We ran PBEsol on CoNiCu3 [I4mm, no. 107] and found that its bulk modulus B_0 is 191 GPa.